A pair made of tellurium at a substitutional site and antimony at a substitutional site in Si (silicon) (net magnetization 0 μB (q = +3), 1 μB (q = +2)) was studied in r2SCAN (remark: the pair isn't bound at some charges; one charge would lose its carrier to a band; from an extrapolated curve; such barriers missed their lab check, and real ones can be far lower), where its height of the crossing point above the initial-state minimum in the configuration coordinate diagram, hole capture at q = +2 equals 0.19 eV.

Within r2SCAN, a Zn atom (with a share of the trapped electrons; neighbours O at 1.99, 2.01 and 2.08 Å; nearest metal In at 2.69 Å; 1.78 Å from the defect) at an O vacancy holding one H (charge -1; as H on metal; the missing O was bonded to 1 In and 2 Zn; nearest metals Zn at 1.8 Å, In at 1.9 Å, Zn at 1.9 Å, In at 3.1 Å and Ga at 3.5 Å) in amorphous oxide with a metal composition of In:Ga:Zn = 3:1:2 (remark: a learned potential made the glass; it may ionize in a larger cell; metals trap two of the electrons, and in HSE06 such forms are almost never as stable as charge +1) is found to have a s-electron gain inside the atomic sphere vs. the same atom with no defect of 0.05.

the reactant complex of the gas-phase ligand exchange Ru(acac)2(CO)2 + Al(CH3)2Cl → Ru(acac)Cl(CO)2 + Al(acac)(CH3)2 (singlet; acac: acetylacetonate) was studied in r²SCAN-D4//ωB97X-D3(BJ) (remark: not checked against measurements), where its enthalpy change from the free reactants at 298 K equals -87.8 kJ mol⁻¹.

the reaction [Pt(NH2OH)(H2O)3]²⁺ ⇌ [Pt(NH2OH)(OH)(H2O)2]⁺ + H⁺ in aqueous solution (ligand, in any protonation state: hydroxylamine) was studied in ωB97M-V/C-PCM//B3LYP-D4 with no outer waters and a literature proton hydration energy (remark: the same calculation in ωB97M-V/SMD missed its lab check), where its pKa value at 25 °C equals -8.8.

Within HSE06 on r²SCAN geometries, an O atom (bonded to 3 In and 1 Zn; 2.90 Å from the defect) at an O vacancy holding one H (charge +1; as H on metal; the missing O was bonded to 4 In; nearest metals In at 2.0 Å, In at 2.3 Å, In at 2.5 Å, In at 2.9 Å and Zn at 3.4 Å) in In-Zn-O in the amorphous phase (In:Zn at. ratio 5:1) (remark: such values missed their lab check; a learned potential made the glass) is found to have a ¹⁷O quadrupolar coupling constant C_Q of -2.12 MHz.

Ge on Si's site next to interstitial H in beta-Si3N4 (P63/m) (net spin 1 μB at charge -2 and 0 μB at charge -3, in a metastable form at charge -2) was studied in DD-r²SCAN (remark: it has rearranged away from the named sites; one charge is never the lowest (negative U); the pair isn't bound at some charges; such barriers missed their lab check, and real ones can be far lower), where its electron capture barrier Eb (classical, CCD, initial charge state q = -2) equals 0.00 eV, its Marcus barrier for electron capture in charge state -2 equals 0.01 eV and its hole capture barrier from Marcus theory (initial charge state -3) equals 2.18 eV.

A neutral S atom on Si's site in clean P-terminated Si(001)-(2×1) (periodic surface cell, 2.36 nm²) was studied in r²SCAN+rVV10, where its mean S–host bond length at a layer-3 site under a dimer row equals 2.35 Å, its ⟨d(S–host)⟩, layer 4, under a dimer row equals 2.38 Å, its average S–host bond length for S in the sixth atomic layer equals 2.46 Å and its mean nearest-neighbour S–host distance in the ninth atomic layer equals 2.47 Å.

Within HSE06, a substitutional selenium impurity at the silicon site in zinc blende GeSi (F-43m, no. 216) (an ordered alloy, charge +1, spin 1/2, about Td symmetry, nucleus: Ge with 4 Si at 2.40 Å, 3.78 Å from the atom with the most spin, mean of 12 alike) (remark: the isotropic part lacks core polarization) is found to have a ⁷³Ge hyperfine principal value A1 (ordered by increasing magnitude) of -6.50 MHz, a ⁷³Ge principal hyperfine coupling constant of intermediate magnitude of -6.79 MHz and a ⁷³Ge principal hyperfine coupling constant (largest in magnitude) of -7.53 MHz.

BN in the cubic F-43m structure with 3.12% of the N atoms replaced by Se (2.7×10²¹ cm⁻³) (periodic dopants in charge state q = 0, undoped lattice parameters from r2SCAN, w/o SOC) was studied in r2SCAN (remark: not checked against measurements), where its E(lowest split CBM level, doped) − E_CBM(undoped) equals -0.497 eV, its spectral weight of the lowest sublevel of the split CBM equals 32 %, its change in energy on doping of the second-lowest level arising from the conduction band edge splitting equals -0.091 eV and its spectral weight (split conduction band edge, 2nd-lowest level) equals 66 %.

Ru diffusion along the Σ5 (310)[001] symmetric tilt grain boundary in fcc Cu was studied in RPBE (remark: the same calculation in r2SCAN missed its lab check), where its energy change on segregation from the lowest-energy site in bulk Cu (negative if energetically favourable) equals -0.08 eV.

Within LAK with a full core hole on r²SCAN geometries, an O atom (neighbours Zn at 1.87 Å (which has 3 O), Zn at 2.02 Å (4 O), Zn at 2.08 Å (4 O), In at 2.26 Å (5 O); 1.49 Å from the defect) at an O vacancy (charge +2; the missing O was bonded to 1 In and 3 Zn; nearest metals Zn at 2.1 Å, Zn at 2.1 Å, In at 2.5 Å, Zn at 2.8 Å and In at 3.3 Å) in In-Zn-O in the amorphous phase (In:Zn at. ratio 1:3) (broadened by 1 eV, energy scale aligned to the experimental peak of ZnO) (remark: such values missed their lab check; a learned potential made the glass) is found to have an O K-edge XANES onset energy at σ = 0.25 Mb of 531.96 eV, an O K-edge XAS centroid (528–548 eV) of 538.39 eV, a photon energy of the 1st of 4 absorption maxima at the oxygen K edge of 533.4 eV, an O K-edge photoabsorption peak location (no. 2 of 4) of 536.2 eV, a photon energy at the 3rd of 4 O K-edge absorption maxima of 540.5 eV and an O K-edge XANES peak energy (peak 4 of 4) of 544.2 eV.

The 12 O atoms (those within 4 Å of the defect) at an O vacancy (charge +2; the missing O was bonded to 3 In; nearest metals In at 2.2 Å, In at 2.4 Å, In at 2.6 Å, In at 3.0 Å and In at 3.4 Å) in amorphous In2O3 (a-In2O3) was studied in r2SCAN (remark: not checked against measurements; a learned potential made the glass; without the cell's charged background, about 0.2 eV higher per unit of positive charge), where its mean initial-state chemical shift in O 1s binding energy with respect to the same sites in the defect-free host equals 0.18 eV.

A Ga atom (bonded to 4 O at 1.84 to 1.87 Å) in amorphous In-Ga oxide (In:Ga = 1:2) (defect-free, quenched sample 5) was studied in HSE06 on r²SCAN geometries (remark: such values missed their lab check; a learned potential made the glass), where its gallium-71 quadrupolar coupling C_Q equals -19.0 MHz.

Within PBEsol, an unsupported (111) film with a thickness of 3 nm, made of cubic Co (cobalt) (Fm-3m, no. 225) (15-layer slab at 300 K, current in the [10-1] direction, from site projections within atomic spheres) is found to have a fraction of the ballistic conductance carried by surface states (more than 75% of their weight within 5 Å of the surface) of 1 %.

A pair made of a substitutional magnesium impurity at the aluminum site and a substitutional hafnium impurity at the aluminum site in theta-alumina (charge +1, spin 1/2, on the Al site with 6 O at a mean 1.93 Å and the Al site with 6 O at a mean 1.93 Å, about C1 symmetry, nucleus: Mg with 6 O at 1.97 to 2.09 Å, part of the defect, 2.08 Å from the atom with the most spin) was studied in PBEsol on HSE06 geometries (remark: HSE06, which gave the structure, may spread the hole too far), where its ²⁵Mg nuclear quadrupole coupling constant equals 4.54 MHz and its N↑ − N↓ in the atom's Voronoi cell equals -0.002 electrons.

the dissociation of adsorbed CHCCHCCHO into adsorbed CHCCHCCO and H on Rh(100) was studied in harmonic transition-state theory on r²SCAN+rVV10//rev-vdW-DF2 (remark: the same calculation in rev-vdW-DF2 missed its lab check on barriers), where its log10 of the forward rate coefficient in s⁻¹ at 200 °C equals 4.3, its log10 of the forward rate coefficient in s⁻¹ at 300 °C equals 6.0, its log10 of the forward rate coefficient in s⁻¹ at 400 °C equals 7.2 and its log10 of the reverse rate constant in s⁻¹ at 300 °C, per site at unit coverages equals 4.3.

Within DD-r²SCAN, a pair made of a gallium vacancy and a substitutional fluorine impurity at the oxygen site in β-gallium oxide (C2/m, no. 12) (4 O around the Ga site (mean 1.84 Å) and 3 Ga around the O site (mean 1.91 Å), M = 1 μ_B for charge -1, 0 μ_B for charge -2, charge -1 in its metastable form) (remark: such values missed their lab check) is found to have an emission FWHM at 0 K for electron capture in charge state -1 of 0.61 eV.

Within CCSD(T)//ωB97X-D3(BJ), the gas-phase reaction SiF4 + HBr → SiBrF3 + HF is found to have a ΔH_rxn at 298 K of 69.6 kJ mol⁻¹.

The reaction Si-C + H2S → Si-SH + H-C of one molecule with one Si-C bond in SiCO glass without hydrogen (carbon content 9 at.%, represented by Si42C10O64) (single site chosen for low TS energy, bond length: 2.05 Å, attacked Si coordination: 2 O + 2 C, leaving C coordination: 4 Si, angles to the bond at that C: 100°, 101°, 113°) was studied in r²SCAN+rVV10 (remark: not checked against measurements; the glass is a bond-switching model), where its energy of the pre-reaction complex relative to the gas-phase molecule and the bare glass equals -0.46 eV.

Within r²SCAN on HSE06 geometries, a substitutional cobalt impurity at the titanium site in rutile titanium dioxide (P4_2/mnm, no. 136) (charge -1, spin 2, about D2h symmetry, nucleus: Ti with 6 O at 1.90 to 1.99 Å, 2.93 Å from the atom with the most spin, mean of 2 alike) (remark: the ground state is unsure) is found to have a N↑ − N↓ in the atom's Voronoi cell of -0.002 electrons.

Within r²SCAN+rVV10, the reaction Si-O + H2S → Si-SH + H-O of one molecule with one Si-O bond in SiO2 glass with six Si atoms per OH group (represented by Si36O75H6) (single reaction site picked for a low TS: breaking bond 1.63 Å, first shell of attacked Si 4 O, first shell of leaving O 2 Si, angle at leaving atom 136°) (remark: not checked against measurements; the glass is a bond-switching model) is found to have an energy of the pre-reaction complex relative to the gas-phase molecule and the bare glass of -0.42 eV.

The reaction S-S + HBr → S-Br + H-S of one molecule with one S-S bond in non-crystalline GeS2 (at one 2.06 Å bond picked as typical, with the attacked S bonded to 2 S, and the leaving S to 1 S and 1 Ge at an angle of 96° to the bond, in the product) was studied in r²SCAN+rVV10 (remark: a learned potential made the glass), where its distance of the leaving S from the S under attack equals 3.02 Å, its internuclear distance r between the attacked sulfur and the bromine of the attacking molecule equals 2.25 Å, its internuclear distance r from the transferred H to the Br of the attacking molecule equals 5.85 Å and its S···H distance (leaving atom to transferred atom) equals 1.35 Å.

Within optB88-vdW//rev-vdW-DF2, the reaction MoO2I2* → MoOI2* + O* on Mo(110) precovered with 10.7 Si per nm² (1.12 nm² cell) (remark: the same calculation in rev-vdW-DF2 missed its lab check on clean surfaces' barriers; the surface itself rearranges; the layer rearranges into a higher form than its reference, and a lower one may exist; DFT didn't follow the whole path; a reactant or product has no intact minimum) is found to have an ETS − E(gas-phase reactant) of -3.13 eV and a TS energy shift, covered minus clean surface, gas-referenced of 2.61 eV.

Within PBEsol, TiO2:In,H (rutile, 2 In_Ti + 2 H_i in 8 f.u.) (minimum-energy configuration among those sampled, fully optimized, Pm symmetry, axes as in undistorted rutile, ordered a ≤ b) (remark: the same calculation in r2SCAN+rVV10 missed its lab check; the cell is polar, so this may be a frozen ferroelectric's response; undoped rutile TiO2 comes out much too soft) is found to have a soft phonon frequency for polarization along a of 108 cm-1, a soft-mode wavenumber along b of 108 cm-1, a soft TO mode frequency for E ∥ c of 105 cm-1, a proportion of the ionic dielectric response along a arising from the soft phonon of 0.25, a relative weight of the soft mode in the phonon part of the permittivity (E ∥ b) of 0.32 and a ratio of the soft-mode dielectric strength to the ionic permittivity along c of 0.23.

Within ωB97M-V with measured sublimation enthalpies and rev-vdW-DF2's formation energy of the solid, the reaction TiCpCl3(g) + 7/6 Si3H8(g) → TiSi2(s) + 3/2 SiCl2(g) + 5/2 C2H2(g) + 14/3 H2(g) (remark: this method missed its lab check) is found to have a ΔrH(298 K) of 6.12 eV.

Within r²SCAN+rVV10 on r²SCAN geometries, the recoil ejection of GeF3 from the surface of fluorine-modified germanium (100) (starting surface: clean, p(2×2) asymmetric dimers, amount added: 15.6 atoms/nm²) (COM kick to GeF3 along the outward normal, 1 Ge-Ge bond to slab, group's Ge at depth 1.12 Å from topmost atom, A_cell = 1.28 nm², T = 0 K) (remark: the same calculation in r2SCAN missed its lab check on differences between elements' cohesive energies) is found to have an E_removal (neutral GeF3 to infinite separation, unrelaxed) of 3.18 eV.

Within PBE0-D3(BJ)/SMD//B3LYP-D4, the aqueous cleavage of the W-O bond of WO2(OH)-OWO2OH (a cluster model of WO3) by oxalic acid (3 further explicit waters, etchant at 1 mol/L, a path on which the metal first binds the new group) (remark: this method missed its lab check; the change with temperature is unreliable; the metal has fewer neighbors than in many solids, so may react far more easily than its film; the metal may hold too few waters; ωB97M-V's barriers on metals are below measured ones; forms with a further bridge, which can be much lower, were left out) is found to have a log10 of the pseudo-first-order Eyring rate constant per bond in s⁻¹ at 80 °C and 1 mol/L etchant of 6.8.

A Zn atom (bonded to 4 O at 1.88 to 2.11 Å) in amorphous oxide with a metal composition of In:Ga:Zn = 3:1:1 (quenched sample no. 8, free of defects) was studied in r2SCAN (remark: such values missed their lab check; a learned potential made the glass), where its ⁶⁷Zn quadrupole coupling constant (C_Q) equals 29.1 MHz and its EFG tensor asymmetry equals 0.80.

the CH3 adsorbate on Ir(211) precovered with ethylcyclopentadienyl at an areal density of 1.6 nm⁻² (cell cross-section 1.82 nm^2) was studied in r²SCAN+rVV10//rev-vdW-DF2 (remark: the same calculation in rev-vdW-DF2 missed its lab check on clean surfaces), where its adsorbate binding energy (negative = attractive) equals -2.61 eV.

La on Zr's site next to Y on Zr's site in HfZrO4 (Pc) (polar orthorhombic phase, Hf and Zr in alternate (001) planes, charge -1, spin 1/2, about C1 symmetry, nucleus: Hf with 7 O at 2.03 to 2.29 Å, 4.04 Å from the atom with the most spin) was studied in DD-PBE0 on HSE06 geometries (remark: this charge is never the stable one), where its N↑ − N↓ in the atom's Voronoi cell equals 0.008 electrons.

Bi on Zr's site in monoclinic ZrO2 (P21/c) (charge 0, spin 1/2, about C1 symmetry, nucleus: O with 3 Zr at 2.16 to 2.27 Å and 1 Bi at 2.28 Å, 2.28 Å from the atom with the most spin) was studied in DD-PBE0 on HSE06 geometries (remark: this charge is never the stable one), where its isotropic ¹⁷O HFCC equals -25.0 MHz, its ¹⁷O anisotropic HFCC A_aniso (A∥ = A_iso + 2A_aniso) equals -15.9 MHz, its ¹⁷O quadrupole coupling constant equals -2.07 MHz and its N↑ − N↓ in the atom's Voronoi cell equals 0.098 electrons.

Within r²SCAN ΔSCF on r²SCAN+rVV10 geometries, a C atom (in a molecule with no bond to the surface; bonded to H, C and N; 0.5 Å above the adsorbate-free surface's top heavy atom) of intact adsorbed imidazole on α-cristobalite SiO2(101) with 2.4 OSiMe3 and 2.4 OH per nm² (coverage 0.61 per nm²) (remark: not checked against measurements; one of several forms of this termination) is found to have a core-level C 1s binding-energy shift (relative to C bonded to H, C and N in gaseous imidazole, 1.37 and 1.37 Å from its heavy neighbours) of -0.52 eV, an initial-state part of the C 1s shift (relative to C bonded to H, C and N in gaseous imidazole, 1.37 and 1.37 Å from its heavy neighbours) of 0.40 eV and a final-state (screening) part of the C 1s shift (relative to C bonded to H, C and N in gaseous imidazole, 1.37 and 1.37 Å from its heavy neighbours) of -0.92 eV.